DFT results

With r2SCAN, we obtain for YbF2 (P42/mnm) an ytterbium 5d density of states at the Fermi energy per eV per ytterbium atom of 0.010, an ytterbium 4f density of states at the Fermi energy per eV per ytterbium atom of 2.44 and a fluorine 2p density of states at the Fermi energy per eV per fluorine atom of 0.011.
With r2SCAN, we obtain for tetragonal MoNi6Cu (P4/mmm, no. 123) a compression modulus of 229 GPa.
Calculations on monoclinic HfPd2Au4 (C2/m, no. 12) with r2SCAN yield an absorptive part ε2 of the interband dielectric function averaged from 800 to 2500 nm of 38.
With r2SCAN+rVV10, we obtain for C6H6CdN8O4 (C2/c) an elastic shear modulus of 9.4 GPa, a Young's modulus E of 24.9 GPa, a Poisson coefficient of 0.33, a crystal density of 2.31 g cm⁻³, a bulk modulus −V(∂P/∂V) of 19.6 GPa and an elastic anisotropy (universal index) of 4.0.